crystal  case  functional  remark  electric quadrupole coupling constant C_Q of the O-17 nucleus [MHz]
amorphous form of InGaZnO₄  O atom (bonded to 1 In and 2 Ga; 3.27 Å from the defect) at interstitial H (charge -1; as a hydroxyl; nearest metals Ga at 2.6 Å, Zn at 2.6 Å, Zn at 2.7 Å, In at 3.0 Å and Ga at 3.2 Å)  HSE06 on r2SCAN geometries  such values missed their lab check; a learned potential made the glass; it may ionize in a larger cell; metals trap two of the electrons, and in HSE06 such forms are almost never as stable as charge +1; includes a lasting rearrangement of the glass  4.79